We ran HSE06 on Ga on Sn's site in α-SnO in P4/nmm (remark: shallow levels aren't counted) and found that its maximum stable defect charge q is 1 e and its minimum stable charge is -1 e.
When a random substitutional alloy of Mg0.75V0.25S in Fm-3m is calculated with HSE06, the calculated band gap is 2.95 eV.
When the (201) surface of MnNi6Ge in P4/mmm (ending in MnNi6Ge over MnNi6Ge) is calculated with r2SCAN, the outward displacement of the outermost Ni atoms relative to the slab centre is -0.06 angstrom, the outward displacement of the outermost Mn atoms relative to the slab centre is 0.12 angstrom and the outward displacement of the outermost Ge atoms relative to the slab centre is 0.05 angstrom.
We ran r2SCAN on the orthorhombic WRu3 (0 1 0) surface in Pmmn (a half layer of Ru termination above WRu) and found that its E_surf is 3.30 J m⁻².
We ran r²SCAN+rVV10 with HSE06 band edges on a Te-site vacancy in rhombohedral SrLaSbTe in R3m (Δμ at the growth limit of lowest defect ΔH_f) (remark: further charges may be stable) and found that its defect formation energy with E_F halfway between the VBM and CBM is 0.38 eV.
We ran HSE06 on the trigonal SrBi2O6 (10-11) surface in P-31m (O termination above O and Bi, from the bulk band edges) and found that its valence band maximum below the vacuum level is 8.47 eV.
We ran r²SCAN with HSE06 band edges on substitutional Al on the Zn site in chalcopyrite ZnSnP2 (Δμ at the growth limit of lowest defect ΔH_f) and found that its E_f(q = +1, E_F = E_VBM) is -0.63 eV and its E_f(q = 0, E_F = E_VBM) is 1.03 eV.
When the orthorhombic ordered Rb0.5Li0.5Br (0 0 1) surface in Cmcm (a half layer of Br termination above RbLiBr, from the bulk band edges) is calculated with r²SCAN+rVV10, the electron affinity is 2.42 eV.